| crystal | system | functional | remark | change in conduction band offset at the top electrode relative to the stoichiometric interface [eV] |
|---|---|---|---|---|
| polar o-phase (Pca21) Hf<sub>0.5</sub>Zr<sub>0.5</sub>O<sub>2</sub> (111) layer between two grounded Ir (111) contacts | 6 cation planes thick, ordered alloy, fcc Ir strained to fit the film, abrupt single-domain model, polarization counted from cubic fluorite, with 1 O added for each outermost cation at its top interface, polarized away from the top interface | r2SCAN+rVV10 | not checked against measurements | 1.16 |